Calculated properties

- Ag2SnSb (R3m): LDA density of states within about 0.2 eV of the Fermi level 0.414 states/eV per atom, mean Fermi velocity 8.409 10⁵ m/s
- RbCaSb (P4/nmm): DD-RSH-CAM calculated smallest direct gap 2.499 eV
- KNaH4N2 (Pm): PBEsol+D3(BJ) (remark: doubtful: it includes the strain energy of another functional's geometry) energy of mixing from KH2N and NaH2N in the P21/m structure 30.06 meV/atom
- O$_2$Sn (No. 12): PBEsol lowest optical phonon at the zone centre (negative if imaginary) 113.7 cm⁻¹, mean electronic relative permittivity 4.067, long-wavelength refractive index (mean over directions) 2.017; vs experimental value: O2Sn (P42/mnm): electronic permittivity 4.1 (approximate value); O2Sn (rutile, P42/mnm): refractive index 2.006
- lithium nitrate (LiNO3) (R-3c): DD-RSH-CAM calculated smallest direct gap 9.294 eV
- CdMgO$_4$Zn$_2$ (No. 160): r2SCAN hole mass (harmonic mean over directions) 0.725 m_e
- AsB$_2$In$_2$Sb$_3$ (No. 115): PBEsol (remark: without LO-TO splitting) highest zone-center phonon 515 cm⁻¹
- Cu$_4$Ga$_2$NiPt$_5$ (No. 12), under 12 GPa: PBEsol lowest optical phonon at the zone centre (negative if imaginary) 26.86 cm⁻¹
- H$_6$Mg$_2$Ru (No. 225): PBEsol electron effective mass 0.71 electron masses
- H$_6$MnPt (No. 148): HSE06 calculated band gap 2.68 eV
- AsGeSe (No. 52), ε$_{biax}$ = +1.5% in the (001) plane: HSE06+D3(BJ) calculated band gap 2.16 eV
- Mn$_2$SnTe$_4$ (No. 65): LDA (remark: not the ground state) density of states within about 0.2 eV of the Fermi level 0.389 states/eV per atom, shear modulus (Hill average) 27.45 GPa, Young's modulus (Hill average) 69.46 GPa, largest spin moment on one atom 4.253 μB, Poisson's ratio (Hill average) 0.265, longitudinal speed of sound in a polycrystal 3.538 km/s
- FeO (Cmcm): r2SCAN magnetic moment 0.00 μB per atom
- CdMg$_2$O$_5$Zn$_2$ (No. 44): HLE16 (remark: doubtful) hole mass (harmonic mean over directions) 1.601 m_e
- S$_5$Se$_3$Sn$_3$Ti (No. 160): TASK calculated band gap 0.88 eV
- CaYIrRh3 (R3m), +1.2% shear strain between [0001] and [1-100]: r2SCAN density of states within about 0.2 eV of the Fermi level 0.789 states/eV per atom, energy relative to the unstrained cell 0.452 meV/atom, shear stress 0.668 GPa
- NiTiZr$_2$ (No. 123): LDA lowest optical phonon at the zone centre (negative if imaginary) 114.5 cm⁻¹
- BaGe$_2$Ir$_2$La (No. 99): vdW-DF-C09 formation energy -0.66 eV per atom
- Al$_3$CoGeSc$_3$Si (No. 174): TM formation energy -0.77 eV per atom
- IrNi$_3$Rh$_5$ (No. 157): r2SCAN+rVV10 density of states within about 0.2 eV of the Fermi level 1.241 states/eV per atom, spin polarisation near the Fermi level -8.78 %, largest spin moment on one atom 0.807 μB
- Ba2HgBiSb (P21/m): BLYP density of states within about 0.4 eV of the Fermi level 0.298 states/eV per atom
- In$_2$NP (No. 156), ε$_{biax}$ = +0.75% in the (0001) plane: LDA energy relative to the unstrained cell 1.026 meV/atom, mean in-plane stress, positive in tension 1.086 GPa
- Al$_3$PdTaTi (No. 38): HSE06 density of states within about 0.2 eV of the Fermi level 0.280 states/eV per atom
- La2Rh3Au (R-3m), on the lattice of La2Rh3Ni: r2SCAN resistivity times mean free path, ρλ (along c) 13.91 10⁻¹⁶ Ω m²